Compound; Space group; Case; Functional; Remark; Result
fluorinated α-Al2O3(1-102), with 8.2 terminal F and 8.2 bridging F per nm²; -; recoil ejection of AlF from the surface, kick along the outward normal to the group AlF as a whole with ligands that it shared with its neighbours, which has 5 Al-O and 2 F-Al bonds to the surface and whose Al lies 3.19 Å below the highest atom, 1.22 nm² cell at 0 K; HSE06 on r2SCAN geometries; not checked against measurements; frozen-atom removal energy (to take neutral AlF far away with every atom frozen) 14.97 eV
cubic scandium trialuminide; Pm-3m, cubic; interstitial iodine diffusion, at rest I takes a site of Al and pushes that atom out, under 1 bar of I2, as if the solution stayed dilute and no compound formed; r2SCAN + harmonic transition-state theory; "not checked against measurements; the small cell strains the interstitial, raising its energy; the small cell strains the saddle, raising its energy"; "log10 of the permeability in atoms/(m s) (100 °C) -75.9; log10 of the permeability in atoms/(m s) (400 °C) -34.3; log10 of the permeability in atoms/(m s) (800 °C) -14.9"
HCOOH* + I* -> HCOO* + HI* on Mo (321); -; -; harmonic transition-state theory on RPBE//rev-vdW-DF2; -; "log10 of the forward rate constant in s⁻¹ (200 °C, per site at unit coverages) 2.0; log10 of the forward rate constant in s⁻¹ (300 °C, per site at unit coverages) 4.0; log10 of the forward rate constant in s⁻¹ (400 °C, per site at unit coverages) 5.3; log10 of the backward rate constant in s⁻¹ (300 °C, per site at unit coverages) 11.0"
O adsorbed on clean Cu(111), coverage 6.1 nm⁻²; -; reaction O(g) → O(surface), surface unit cell of 0.66 nm²; rev-vdW-DF2//r2SCAN+rVV10; r2SCAN+rVV10 missed its lab check; mean reaction energy (from zero up to this coverage) -4.64 eV
the gas-phase reaction AlMeF2 → AlMeF + F; -; -; ωB97M(2)//PBE0-D3(BJ); not checked against measurements; bond dissociation enthalpy at 298 K 656.1 kJ/mol
gas-phase ion-pair formation e⁻ + SiMe3(NMe2) → SiMe2(NMe2)⁺ + CH3⁻ + e⁻; -; -; r2SCAN-D4//ωB97X-D3(BJ); not checked against measurements; thermochemical threshold energy at 0 K 9.17 eV
shorted capacitor of monoclinic (P21/c) ZrO2 (001) between Si-ended CoSi2(001) electrodes; -; 8 cation planes thick, clamped to the polar phase's lattice, twofold axis a along the polar phase's long axis, fluorite-type CoSi2 strained to fit the film, abrupt single-domain model; r2SCAN+rVV10; not checked against measurements; "lower principal strain of the electrode to fit the film (positive if tensile) -4.7 %; higher principal strain of the electrode to fit the film (positive if tensile) -0.7 %"
CuCl2 (001); -; ligand transfer Cl* + Zn(C2H5)2 → C2H5* + ZnCl(C2H5), which hands C2H5 to a top Cu atom (originally bonded to 4 Cl), surface unit cell of 1.67 nm²; rev-vdW-DF2//r2SCAN+rVV10; "not checked against measurements; a lower magnetic state may exist; its electronic state is in doubt; the product has a lower form"; "reaction energy (from the separated reactants to the separated products) -0.14 eV; desorption energy of the gaseous product 1.00 eV"
OH-covered bixbyite In2O3(111), bridging OH site density 3.4 per nm²; -; reaction O-H* + MoO2Cl2 → O-MoO2Cl* + HCl (first ligand exchange), surface cell area 1.78 nm²; r2SCAN+rVV10; -; "zero-point correction to the transition-state energy (relative to the separated reactants) -0.08 eV; zero-point correction to the reaction energy (from the separated reactants to the separated products) -0.10 eV"
CoH(PF3)4(ads) on Co(0001); -; -; detailed balance with unit sticking on r2SCAN+rVV10//rev-vdW-DF2; the same calculation in rev-vdW-DF2 missed its lab check on binding energies; "log10 of the desorption rate constant in s⁻¹ (200 °C) 10.1; log10 of the desorption rate constant in s⁻¹ (300 °C) 11.3; log10 of the desorption rate constant in s⁻¹ (400 °C) 12.1"
amorphous In-Ga-Zn-O (In:Ga:Zn = 1:3:2); -; "O atom (bonded to 4 Zn; 2.38 Å from the defect) at an O vacancy holding two H (charge 0; as two H on metals; the missing O was bonded to 1 In, 1 Ga and 2 Zn; nearest metals Zn at 1.7 Å, Ga at 1.9 Å, Zn at 2.3 Å, In at 2.4 Å and Zn at 3.5 Å)"; DFT (r2SCAN); "such values missed their lab check; a learned potential made the glass"; "quadrupole coupling C_Q of ¹⁷O 2.77 MHz; field-gradient asymmetry η 0.77"
methylated amorphous SiO2 (a model of SiOCH), with 2.8 Si-CH3 and 1.4 OH per nm²; -; reaction OH* + AcOH → OAc* + H2O (AcOH = acetic acid), 1.45 nm² cell; ωB97M-V//r2SCAN+rVV10; "r2SCAN+rVV10 missed its lab check on barriers; a lower, reacted state exists; one patch of a glass that a learned potential made; the slab may have a lower form"; activation barrier (from the adsorbed state) 0.94 eV
IrF6* + AlH3* → IrF5* + AlH3F* on Ir(111); -; -; optB88-vdW//rev-vdW-DF2; "the same calculation in rev-vdW-DF2 missed its lab check; a bond is so stretched that an adsorbate may be little more than its pieces; the barrier may be far too high, as the path may not begin at the reactant's lowest pose"; activation barrier from the separately adsorbed reactants 0.47 eV
TiO2:Sr (rutile, 1 Sr_Ti + 1 V_O in 16 f.u.); -; lowest-energy arrangement identified, zero stress, space group Cm (No. 8), axes of the ideal rutile cell with a ≤ b; PBEsol on r2SCAN+rVV10 geometries; "this method missed its lab check; the rutile cell is partly reconstructed; the rutile cell can't hold a distortion that may lower it"; "optical permittivity along a 6.47; optical permittivity along b 6.47; optical permittivity along c 7.71"
amorphous ZrO2; -; reaction Zr-O + NH3 → Zr-NH2 + H-O of one molecule with one Zr-O bond, at one 2.02 Å bond picked as typical, with the attacked Zr bonded to 7 O, and the leaving O to 3 Zr at angles of 107° and 145° to the bond; r2SCAN+rVV10; "a learned potential made the glass; other bonds change too; the attacked bond doesn't fully break"; zero-point correction to the reaction energy (from the free gas and the empty glass) 0.16 eV
SiI2N(C(CH3)(NCH3))(CH3)* → Me-amd* + SiI2* on Si-terminated RhSi(011) (MnP-type, b < a < c); -; Me-amd: N,N'-dimethylacetamidinate; rev-vdW-DF2; -; "N-Si distance in the transition state (breaking bond) 2.10 Å; magnitude of the transition state's imaginary frequency (rigid slab) 92 cm-1; net Bader charge on the adsorbate in the transition state -0.32 e; zero-point correction to the forward barrier -0.02 eV"
clean Si0.75Ge0.25(001)-2×1; -; "band of the rock of SiH2 bonded to Si (mixed with the wag of SiH2 bonded to Si; one mode per cell) at the reacting site after the step Si2H6(g) → Si2H5* + H* (at the two atoms of one dimer (bare Si and bare Si)), 2.4 nm² supercell"; rev-vdW-DF2; "not checked against measurements; the product may have lower forms"; infrared intensity (per cell, field normal to the surface) 13 km/mol
the gas-phase ion-pair formation e⁻ + Mo(CO)(N2) → Mo(N2)⁻ + CO⁺ + e⁻; -; -; PBE0-D3(BJ)//ωB97X-D3(BJ); "not checked against measurements; a ground state's spin is unsure"; thermochemical threshold energy at 0 K 15.07 eV
amorphous In-Ga-Zn-O (In:Ga:Zn = 1:2:1); -; In atom (bonded to 6 O at 2.10 to 2.64 Å), pristine, quenched model 4; DFT (r2SCAN); "such values missed their lab check, which had only other elements; a learned potential made the glass; the sign means little, as η is near 1"; "quadrupole coupling C_Q of ¹¹⁵In -189 MHz; field-gradient asymmetry η 0.92"
the gas-phase reaction SnH3(hmds) → SnH2 + SiMe3(NHSiMe3); -; hmds: bis(trimethylsilyl)amido; transition-state theory on CCSD(T)//PBE0-D3(BJ); not checked against measurements; "log10 of the high-pressure rate constant in s⁻¹ (200 °C) -8.3; log10 of the high-pressure rate constant in s⁻¹ (300 °C) -4.6; log10 of the high-pressure rate constant in s⁻¹ (400 °C) -1.9"
β-Si3N4(0001) with surface densities of 6.0 nm⁻² for NH2 and 6.0 nm⁻² for NH; -; band of the N-H stretch of weakly hydrogen-bonded NH bonded to two Si (one mode per cell) at the reacting site after the step N-H* + MoF6 → N-MoF5* + HF, 1.5 nm² supercell; DFT (PBEsol); "not checked against measurements; the product may have lower forms"; infrared intensity (per cell, field normal to the surface) 21 km/mol
the first intermediate in the aqueous cleavage of the Si-N bond of Si(NH2)3-NHSi(NH2)3 (a cluster model of silicon nitride) by water (helped by H3PO4); -; "3 further explicit waters, etchant at 1 mol/L, associative path; at this point: adduct"; B3LYP-D4/C-PCM; -; "Si-N distance (bond to the leaving group) 1.757 Å; Si-O distance (new bond) 1.891 Å; angle between the new bond and the bond to the leaving group 93 degrees"
amorphous SiOCN with 11% H (modelled as Si40O40N18C10H14); -; reaction Si-C + H2 → Si-H + H-C of one molecule with one Si-C bond, at one 1.99 Å bond picked for a low transition state, with the attacked Si bonded to 2 O, 1 N and 1 C, and the leaving C to 4 Si at angles of 101°, 109° and 119° to the bond; rev-vdW-DF2 on r2SCAN+rVV10 geometries; "the same calculation in r2SCAN+rVV10 missed its lab check on reaction energies; the glass is a bond-switching model"; reaction energy (from the free gas and the empty glass, negative if favourable) 0.16 eV
N3≡Ga• dangling bond near the SiO2/GaN polar-face interfaces; -; SiO2/Ga-polar GaN(0001) interface 1, 0.6 Å away on the GaN side, E_F = E_V(GaN), relative to H2 molecules; hybrid DFT (HSE06); "one site in one model; not checked against measurements"; "formation energy from the H-passivated site (charge +1) -1.91 eV; formation energy from the H-passivated site (charge 0) 1.02 eV; formation energy from the H-passivated site (charge -1) 4.60 eV"